DFT-PBE predicts that orthorhombic TiNbO4 (space group Cmmm) has a length of lattice vector a of 6.683 Å, a b-axis length of 6.822 Å, a lattice constant c of 2.987 Å, a ρ of 4.993 g/cc, an average nearest-neighbour interatomic distance of 2.005 Å and a mean bond length at the Nb site for 6-fold coordination of 2.038 Å.

LAK gives the (11-20) surface of delafossite AgInO2 (space group R-3m) (8.2 Å film) a VBM depth below vacuum of 5.21 eV.